First-principles data

H_ad–Zr_Mo complex, free-standing 2H-phase MoS₂ single layer | HSE06 (remark: the same atoms are lower as another defect; such sites, shapes and spins missed their lab check) | d(Zr–S) to the nearest neighbour at q = -1 2.50 Å | net Bader charge of Zr in the -1 charge state 1.87 e | d(H–S) to the nearest neighbour at q = -1 1.35 Å | out-of-plane height of H above the monolayer's outer atomic plane in the -1 charge state 1.25 Å | net Bader charge of H in the -1 charge state 0.06 e
Ge4Se3S in P-1, Zr on Ge's site, an ordered alloy, on the 2i site with 1 S + 2 Se neighbours at a mean 2.53 Å | HSE06 | Zr–S nearest-neighbour bond length for charge +2 2.55 Å | off-center distance of the Zr dopant, charge state +2 0.46 Å | Zr–S nearest-neighbour bond length for charge +1 2.58 Å | off-center distance of the Zr dopant, charge state +1 0.43 Å | Zr–S nearest-neighbour bond length for charge 0 2.58 Å | off-center distance of the Zr dopant, charge state 0 0.48 Å